Task: estimate the PET-OMat-S (machine-learned potential) result for hexagonal RhSrAs (P6_3/mmc).
Answer: minimum optical phonon frequency ω_min at the Γ point (imaginary modes negative) 58.38 1/cm

Q: What does PBEsol+DMFT give for cubic CoMnVSi (F-43m)?
A: The largest persistent d-electron local moment in the paramagnet is 0.493 μB and the maximum instantaneous local moment of a d shell is 1.833 μB.

Q: What does HSE12s give for monoclinic Ag2BaSiS2Te2(100) (C2) (thickness t = 10.7 Å)?
A: The computed bandgap is 2.3 eV.

Task: estimate the HSE06 result for tetragonal InLa4Te3(100) (I4/mmm) (thickness t = 9.6 Å).
Answer: workfunction 3.1 eV

Q: What does HSE06 give for hexagonal Sr3NBi(11-20) (P6_3/mmc) (thickness t = 7.2 Å)?
A: The ionization potential (IP) is 2.5 eV.

Q: What does GW (G₀W₀@r²SCAN) give for tetragonal BaLi2GeO4(100) (I-42m) (thickness t = 5.4 Å)?
A: The computed bandgap is 5.5 eV.

Task: estimate the PBEsol+DMFT result for tetragonal RuNdAsO(100) (P4/nmm) (thickness t = 4.0 Å) (remark: 4f levels left out).
Answer: computed bandgap 0.0 eV

Task: estimate the HSE06 result for Ga substituting for Ni in NiTa2O6 (P42/mnm) (1 in 4).
Answer: computed max. energy gap near EF 3.378 eV, computed E_LUMO − E_HOMO 0.000 eV, net magnetic moment of the simulation cell (spin only) 5 μB and maximum spin magnetic moment on a single atom 1.720 μB

Q: What does r²SCAN+D3(BJ)-ATM give for tetragonal Hg4MgSTe4(100) (I-4m2) (thickness t = 6.8 Å)?
A: The ionization potential (IP) is 5.2 eV.

Task: estimate the DD-RSH-CAM result for Cu-site Ti (Ti_Cu) in 3R beta-CuCNS (R3m) (1-in-16 replacement).
Answer: computed E_LUMO − E_HOMO 2.123 eV, net magnetic moment of the simulation cell (spin only) 3 μB and maximum spin magnetic moment on a single atom 1.512 μB

Q: What does PET-OMat-S (machine-learned potential) give for the (001) surface of Ti3Nb2C4 (C2/m) (13.1 Å film)?
A: The surface formation energy is 1.9 J/m2.

Q: What does HSE06 give for Zn-site Li (Li_Zn) (site 2 of 3) in tetragonal AlGa3Zn4Ca2 (P-4m2) (1-in-16 replacement)?
A: The substitution energy E_sub is 0.3 eV.

Q: What does r²SCAN give for the (110) surface of Pd7Al3 (C2/m) (3.9 Å film) (remark: doubtful)?
A: The N(E) within ~0.2 eV of EF is 0.360 states/eV per atom.

Q: What does GGA-PBEsol give for tetragonal CoFe5Mn2 (I4mm)?
A: The volume is 11 Å³ per atom.

Task: estimate the r²SCAN result for the (100) surface of Na2CdSnS4 (I-4) (16.1 Å film).
Answer: surface formation energy 0.4 J/m2

Q: What does HSE06 give for Ag-site Cd (Cd_Ag) in orthorhombic silver nitrate (P2_12_12) (1-in-8 replacement) (remark: doubtful: it includes the strain energy of another functional's geometry)?
A: The substitution energy E_sub is 0.4 eV.